Simulation summary

Within DFT-r2SCAN, TiFeSi2 (Pbam, No. 55) is found to have an electronic density of states at the Fermi level N(E_F) of 0.47 per eV per atom.